Simulation summary

1. Hf5SiN8 [R-3m], at 10 GPa: DFT-PBEsol (remark: doubtful) directionally averaged hole effective mass (harmonic mean) 0.585 m0
2. Hf3Se5S, 2D form: DFT-PBE directionally averaged hole effective mass (harmonic mean) 0.196 m0
3. MgSO4 [No. 63]: DFT-PBEsol (remark: doubtful) directionally averaged hole effective mass (harmonic mean) 2.109 m0
4. In2VPO8 [Amm2], +2.4% biaxial strain in the (001) plane: DFT-r2SCAN directionally averaged hole effective mass (harmonic mean) 1.635 m0, strain energy per atom 8.894 meV/atom, mean in-plane normal stress in the tension-positive convention 4.771 GPa
5. W3MoO12 (tungsten molybdenum oxide) [No. 99], at 12 GPa: DFT-PBEsol (remark: doubtful) directionally averaged hole effective mass (harmonic mean) 1.588 m0
6. wurtzite AlSb [No. 186], +2.25% biaxial strain in the (0001) plane, other dimensions held: PBE+D3 directionally averaged hole effective mass (harmonic mean) 0.184 m0 [measured: unstrained AlSb (F-43m): hole mass = 0.4 m_e]
7. alpha-PbF2 [Pnma], +0.5% biaxial strain in the (010) plane: DFT-PBEsol (remark: doubtful) directionally averaged hole effective mass (harmonic mean) 1.611 m0
8. YScInN3 (yttrium scandium indium nitride) [No. 107], +2% biaxial strain in the (100) plane, other dimensions held: DFT-PBEsol directionally averaged hole effective mass (harmonic mean) 0.365 m0, strain energy per atom 12.88 meV/atom, mean in-plane normal stress in the tension-positive convention 7.668 GPa
9. Cu2Se (copper selenide) [No. 224]: DFT (LDA) (remark: doubtful) directionally averaged hole effective mass (harmonic mean) 0.626 m0 [measured: Cu2Se (α, Fm-3m): hole mass = 0.5 m_e]
10. γ-GaSe, -1% biaxial strain in the (0001) plane: PBE+D3(BJ) directionally averaged hole effective mass (harmonic mean) 0.238 m0, strain energy per atom 1.894 meV/atom, mean in-plane normal stress in the tension-positive convention -1.144 GPa [measured: GaSe (phase not stated): hole mass = 0.5 m_e (density-of-states, approximate value, p-type, Hall constant)]
11. BaSrTi2O6 (barium strontium titanium oxide) [No. 225]: DFT-PBE (remark: doubtful) directionally averaged hole effective mass (harmonic mean) 1.183 m0
12. CaVAsO6 [Cm], -0.5% biaxial strain in the (001) plane: DFT-r2SCAN (remark: doubtful) directionally averaged hole effective mass (harmonic mean) 6.226 m0
13. fersmite (Nb2CaO6): DFT (LDA) (remark: doubtful) directionally averaged hole effective mass (harmonic mean) 2.598 m0
14. GaAl3As3Sb [Cm]: GLLB-SC directionally averaged hole effective mass (harmonic mean) 0.225 m0
15. Pb3STe2 [No. 139], +0.8% biaxial strain in the (001) plane: DFT-PBE directionally averaged hole effective mass (harmonic mean) 0.165 m0, strain energy per atom 1.366 meV/atom, mean in-plane normal stress in the tension-positive convention 0.842 GPa
16. W2Mo2Se7Te [P3m1], -4.5% biaxial strain in the (0001) plane: PBE+D3(BJ) directionally averaged hole effective mass (harmonic mean) 0.684 m0, strain energy per atom 62.95 meV/atom, mean in-plane normal stress in the tension-positive convention -11.84 GPa
17. ZnSnO3 (zinc tin oxide) [No. 12]: DFT-PBEsol (remark: doubtful) directionally averaged hole effective mass (harmonic mean) 2.323 m0
18. Zn3Mg3STe5 [No. 156]: DFT-r2SCAN directionally averaged hole effective mass (harmonic mean) 0.379 m0
19. Li2MgNb2O7 (lithium magnesium niobium oxide) [No. 139]: WC (remark: doubtful) directionally averaged hole effective mass (harmonic mean) 2.056 m0
20. YGa2AlN4 (yttrium gallium aluminum nitride) [No. 6]: DFT-PBEsol directionally averaged hole effective mass (harmonic mean) 1.721 m0
21. YNbO4 (yttrium niobium oxide) [No. 115], at 6 GPa: DFT-PBEsol (remark: doubtful) directionally averaged hole effective mass (harmonic mean) 1.327 m0
22. LaScTa2O8 [Cm]: DFT-PBEsol (remark: doubtful) directionally averaged hole effective mass (harmonic mean) 4.314 m0
23. Zn3SeTe2 [I-4m2]: rev-vdW-DF2 directionally averaged hole effective mass (harmonic mean) 0.180 m0
24. tetragonal WSrO4: DFT-PBEsol directionally averaged hole effective mass (harmonic mean) 2.440 m0
25. layered CoLiO2: AM05 directionally averaged hole effective mass (harmonic mean) 3.878 m0
26. Nb2S5 (niobium sulfide) [No. 59]: rev-vdW-DF2 directionally averaged hole effective mass (harmonic mean) 2.314 m0
27. Al2B2N3As [No. 25]: DFT (LDA) directionally averaged hole effective mass (harmonic mean) 0.654 m0
28. Na3Li2F5 (sodium lithium fluoride) [No. 166], +4.5% uniaxial strain along [0001], other dimensions held: DFT-PBEsol (remark: doubtful) directionally averaged hole effective mass (harmonic mean) 2.646 m0
29. HfAlN2F [No. 187]: DFT-PBE directionally averaged hole effective mass (harmonic mean) 0.460 m0
30. InGa4P5 (indium gallium phosphide) [No. 160], at 0.5 GPa: SCAN directionally averaged hole effective mass (harmonic mean) 0.279 m0
31. SrO (strontium oxide), 2D form: DFT-PBEsol directionally averaged hole effective mass (harmonic mean) 0.585 m0
32. AlGaBN3 [No. 156]: DFT-PBEsol directionally averaged hole effective mass (harmonic mean) 0.565 m0